{"formula": "Zr4BN2", "sg": "Cmcm, no. 63", "case": "(001) surface plane", "xc": "r²SCAN", "E_surf [J m⁻²]": 2.07}
{"formula": "La5Al2", "sg": "C2/c", "case": "(110) surface", "xc": "r²SCAN", "E_surf [J m⁻²]": 0.86}
{"formula": "Pd13Si2", "sg": "P-1", "case": "(212) surface", "xc": "r²SCAN", "E_surf [J m⁻²]": 1.46}
{"formula": "Mg16S15I", "sg": "I-43m, no. 217", "case": "(211) surface plane", "xc": "r²SCAN", "E_surf [J m⁻²]": 0.66}
{"formula": "Ni2TiSn", "sg": "Fm-3m", "case": "(110) surface, no spin", "xc": "GGA-PBEsol", "E_surf [J m⁻²]": 1.67}
{"formula": "Ca(OH)2-II", "case": "(11-1) surface plane", "xc": "r²SCAN", "E_surf [J m⁻²]": 0.49, "measured": "Ca(OH)2 (P-3m1): mean surface energy 1.18 J/m² (296 K, total surface energy (enthalpy), heat of solution)"}
{"formula": "HfSiP", "sg": "P4/nmm", "case": "(001) surface", "xc": "r2SCAN+rVV10", "E_surf [J m⁻²]": 1.18}
{"formula": "Ca7MnZr8(BO3)16", "sg": "R-3", "case": "(10-14) surface", "xc": "r²SCAN", "E_surf [J m⁻²]": 0.94}
{"formula": "Ca7PbCu16S16", "sg": "P-3m1, no. 164", "case": "(01-11) surface plane", "xc": "r²SCAN", "E_surf [J m⁻²]": 0.35}
{"formula": "MgMo2O4", "sg": "Fd-3m, no. 227", "case": "(100) surface plane", "xc": "r2SCAN+U+rVV10", "E_surf [J m⁻²]": 1.90}
{"formula": "SrGeSe2", "sg": "Pmc21", "case": "(100) surface", "xc": "r²SCAN", "E_surf [J m⁻²]": 0.48}
{"formula": "CePd2Sn3", "sg": "Pbcm", "case": "(101) surface", "xc": "r²SCAN", "E_surf [J m⁻²]": 0.87}
{"formula": "face-centered cubic Pb", "case": "(210) surface plane", "xc": "r2SCAN+rVV10", "E_surf [J m⁻²]": 0.52, "measured": "Pb (Fm-3m): mean surface energy 0.56 J/m² (generally measured just below melting point)"}
{"formula": "Cs16ClF15", "sg": "Fm-3m, no. 225", "case": "(110) surface plane", "xc": "r²SCAN", "remark": "perhaps lowered by a distortion", "E_surf [J m⁻²]": 0.22}
{"formula": "Cs3BiSe3", "sg": "P213", "case": "(110) surface", "xc": "r²SCAN", "E_surf [J m⁻²]": 0.18}
{"formula": "CaAs2P", "sg": "P-1, no. 2", "case": "(100) surface plane", "xc": "r²SCAN", "E_surf [J m⁻²]": 0.39}
{"formula": "Li2Ga2TeSe3", "sg": "C2, no. 5", "case": "(210) surface plane", "xc": "r²SCAN", "E_surf [J m⁻²]": 0.45}
{"formula": "Ca3Ag5", "sg": "P-62m, no. 189", "case": "(20-21) surface plane", "xc": "r²SCAN", "E_surf [J m⁻²]": 0.73}
{"formula": "In4Sb2S9", "sg": "P21/m", "case": "(001) surface", "xc": "r2SCAN+rVV10", "E_surf [J m⁻²]": 0.41}
{"formula": "ScNb31N32", "sg": "Pm-3m, no. 221", "case": "(210) surface plane", "xc": "GGA-PBEsol", "remark": "perhaps lowered by a distortion", "E_surf [J m⁻²]": 1.94}
{"formula": "Ag2ZnGeTeS3", "sg": "Cm, no. 8", "case": "(111) surface plane", "xc": "r2SCAN+rVV10", "E_surf [J m⁻²]": 0.51}
{"formula": "Ni2SiO4 spinel", "case": "(310) surface plane", "xc": "r2SCAN+U", "E_surf [J m⁻²]": 1.91}
{"formula": "Nb2Sn", "sg": "P42/mnm, no. 136", "case": "(100) surface plane", "xc": "r²SCAN", "E_surf [J m⁻²]": 1.40}
{"formula": "Hf2CoGe2", "sg": "C2/m, no. 12", "case": "(11-2) surface plane, NM calculation", "xc": "r²SCAN", "E_surf [J m⁻²]": 1.81}
{"formula": "Cs2Ba2(CO3)3", "sg": "I213, no. 199", "case": "(211) surface plane", "xc": "r2SCAN+rVV10", "E_surf [J m⁻²]": 0.64}
{"formula": "Hf4Cd2O", "sg": "C2/m, no. 12", "case": "(001) surface plane", "xc": "r²SCAN", "E_surf [J m⁻²]": 1.48}
{"formula": "Pd4AlGe3", "sg": "Cm, no. 8", "case": "(31-1) surface plane", "xc": "r²SCAN", "E_surf [J m⁻²]": 1.03}
{"formula": "WCr2", "sg": "I4/mmm", "case": "(105) surface, no spin", "xc": "r²SCAN", "E_surf [J m⁻²]": 3.71}
{"formula": "Zn8Ge3Si4CP16", "sg": "I-4, no. 82", "case": "(101) surface plane", "xc": "r²SCAN", "remark": "may be polar", "E_surf [J m⁻²]": 0.96}
{"formula": "CsSrCl3", "sg": "Pnma, no. 62", "case": "(100) surface plane", "xc": "r2SCAN+rVV10", "E_surf [J m⁻²]": 0.35}
{"formula": "InAl2P3", "sg": "Imm2, no. 44", "case": "(010) surface plane", "xc": "r²SCAN", "E_surf [J m⁻²]": 0.90}
{"formula": "Tm4HfN5", "sg": "I4/m", "case": "(001) surface", "xc": "r²SCAN", "E_surf [J m⁻²]": 1.34}